Calculated properties

Task: estimate the DFT (LDA) result for tetragonal (P42/nmc) Hf0.5Zr0.5O2 doped with 6.25 at.% Si (cation basis) (film constrained in plane to the (111) net of the polar phase, biaxially strained by +3%, own lowest-energy orientation, alloy modeled by one Hf15Zr15Si2O64 SQS) (remark: the same calculation in r2SCAN+rVV10 missed its lab check; the tetragonal cell is distorted, and is tetragonal only on average).
Answer: energy with respect to the monoclinic-phase film -17.5 meV per formula unit